According to HSE06 (relaxed in HSE06), Cl on O's site in amorphous Ga-Zn oxide (Ga:Zn = 1:2) (at an O site originally bonded to Zn at 1.90 Å, Zn at 1.92 Å, Zn at 1.95 Å, Zn at 2.04 Å) (remark: a learned potential made the glass; not checked against measurements; one site in one model; includes a lasting rearrangement of the glass) has a (+1/−1) transition level below the conduction band of -0.41 eV.
At the LAK on r²SCAN geometries level, a Zn atom (bonded to 3 O; to 4 O without the defect; 2.33 Å from the defect) at an O vacancy holding one H (charge +1; as H on metal; the missing O was bonded to 1 In and 3 Zn; nearest metals Zn at 1.9 Å, In at 2.1 Å, Zn at 2.3 Å, Zn at 2.8 Å and Zn at 3.2 Å) in amorphous indium zinc oxide with an atomic In:Zn ratio of 1:3 (remark: such values missed their lab check; a learned potential made the glass) shows a nuclear quadrupole coupling constant C_Q of ⁶⁷Zn of 52.7 MHz.
According to r2SCAN, a Ga atom (bonded to 4 O at 1.80 to 1.88 Å) in amorphous In-Ga-Zn oxide (In:Ga:Zn = 3:1:2) (defect-free, quenched sample 5) (remark: such values missed their lab check; a learned potential made the glass) has a quadrupole interaction constant C_Q of the ⁷¹Ga nucleus of 15.5 MHz and a quadrupole asymmetry parameter η of 0.67.
According to r²SCAN+rVV10, wurtzite Al0.75Sc0.25N with Ga on 16.7% of the cation sites ((0001) film at -3% biaxial strain, one quasi-random Al28Sc12Ga8N48 cell) has an effective coordination number around Al of 4.0, an average length of bonds to Al of 1.877 Å, an effective coordination number around Ga of 4.0, an average length of bonds to Ga of 1.934 Å, an effective coordination number around Sc of 4.0 and an average length of bonds to Sc of 2.047 Å.
According to HSE06, a N-for-O substitution in orthorhombic hafnium zirconium oxide (HfZrO$_4$) in Cmmm (Wyckoff site 4g with 1 Hf and 2 Zr neighbors at an average distance of 2.10 Å) (remark: an unsure finite-size correction; the host's gap may be too narrow; not checked against measurements) has a (+5/0) transition level above the valence band of 1.62 eV and a (+5/0) transition level below the conduction band of 3.70 eV.
According to r²SCAN+rVV10, a Ti atom (bonded to 4 O, and to 3 O of the surface) of intact adsorbed Ti(OiPr)4 on bare (0001) surface of α-Al$_2$O$_3$ (at a coverage of 0.73/nm²) has a shortest Ti–O bond of 1.81 Å, a d$_{max}$(Ti–O) of 2.11 Å, a shortest Ti(adsorbate)–O(surface) bond length of 2.16 Å, a d$_{max}$(Ti–O) to the surface of 2.31 Å and a perpendicular height above the outermost heavy atom of the adsorbate-free substrate of 1.7 Å.
According to RPBE//r²SCAN+rVV10, the reaction NMe2* + H* → HNMe2 (ligand's removal by adsorbed hydrogen; following HNMe2 → NMe2* + H*) on Ir(111) surface, no adsorbates or surface termination groups (1.02 nm² surface cell) (remark: not checked against measurements) has a reaction energy ΔE$_r$ to the isolated products of -0.29 eV, a ΔE$_{rxn}$ (adsorbed products, before desorption) of -0.75 eV and an energy cost of desorbing the gaseous product from the surface of 0.46 eV.
According to r2SCAN, the bound vacancy–boron pair in cubic Cu in Fm$\bar{3}$m (equilibrated vacancies, P_B$_2$H$_6$ = P_H$_2$ = 1 bar, provided no compound phase forms) (remark: not checked against measurements; beyond the dilute limit, so only a formal value) has a common logarithm of the equilibrium B-to-host atom ratio in solid solution at 800 °C of -0.6.
At the DD-r²SCAN level, a Bi-for-Hf substitution in monoclinic HfO$_2$ in P2$_1$/c (μ$_{tot}$(q = +1) = 0 μB, μ$_{tot}$(q = 0) = 1 μB) (remark: one charge is never the lowest (negative U)) shows a (+1/0) donor level above the valence band of 2.57 eV and a (+1/0) donor level below the conduction band of 4.01 eV.
According to r²SCAN+rVV10, one Ta atom on free-standing monolayer h-BN with a single B vacancy, at 6% biaxial tension (where it lands) (remark: this method missed its lab check) has an out-of-plane distance from the center plane of the sheet of 0.36 Å.
According to r²SCAN+rVV10 + harmonic transition-state theory on rescaled rev-vdW-DF2 geometries and vibrations, N migration toward the Al-terminated (100) face of RuAl from below (1.4 N/nm², subsurface (≤ 2.15 Å deep) → surface, most stable site of each) (remark: not checked against measurements) has a log₁₀ rate constant (s⁻¹) at 200 °C of 0.7, a log₁₀ rate constant (s⁻¹) at 300 °C of 2.9 and a log₁₀ rate constant (s⁻¹) at 400 °C of 4.4.
At the r²SCAN with HSE06 band edges level, a B-for-O substitution in monoclinic ZrO$_2$ in P2$_1$/c (at the 4e position, surrounded by 3 zirconium and 1 oxygen atoms averaging 2.21 Å away) (remark: the host's gap may be too narrow) shows a (+3/+1) transition level above the valence band of 3.60 eV, a (+3/+1) transition level below the conduction band of 1.60 eV, a (−1/−3) transition level above the valence band of 4.57 eV and a (−1/−3) transition level below the conduction band of 0.64 eV.
According to DD-r²SCAN, an As-for-Ga substitution in gallium nitride (GaN) (μ$_{tot}$(q = +2) = 0 μB, μ$_{tot}$(q = +1) = 1 μB) (remark: one charge is never the lowest (negative U); from an extrapolated curve; such barriers missed their lab check, and real ones can be far lower) has a classical barrier to electron trapping by the defect in charge state +2, from configuration-coordinate curves of 0.10 eV, a Marcus electron-capture barrier, q = +2 of 0.13 eV and a Marcus barrier height for hole trapping at the defect with charge +1 of 0.59 eV.
According to r²SCAN+rVV10, InMe3 adsorbed on TiN(111), with a full layer of O in the places of the next N, and H on one O in three (molecularly adsorbed at 1.08 per nm²) (remark: not checked against measurements; an idealized termination) has an adsorbate binding energy E$_b$ (more negative = stronger binding) of -1.28 eV.
According to ωB97M-V/SMD//B3LYP-D4, the second transition state in the aqueous oxidation of the Si-C bond of Si(OH)3-CH3 (a cluster model of a low-k organosilicate) by H2O2 with F⁻ (3 further explicit waters, etchant at 1 mol/L, its parts already together, multistep oxidation; at this point: C-O forms, Si-C breaks, O-O breaks and H transfer) (remark: probably too high, as this functional overestimates saddles with a long O-O bond) has a Si-C Wiberg bond order (bond to the leaving group) of 0.46, an IAO-derived charge of the silicon center of 1.82 e and a q$_{IAO}$(leaving C) of -0.77 e.
At the HSE06 level, tetragonal palladium tin phosphide (Pd$_5$SnP) in P4/mmm (r2SCAN-optimized geometry) shows a ballistic conductance per unit area across the (001) plane of 0.538 ×10¹⁵ S/m², a ballistic conductance per unit area across the (100) plane of 0.468 ×10¹⁵ S/m², a ballistic conductance per unit area across the (110) plane of 0.530 ×10¹⁵ S/m², a ballistic conductance per unit area across the (101) plane of 0.504 ×10¹⁵ S/m² and a ballistic conductance per unit area across the (111) plane of 0.518 ×10¹⁵ S/m².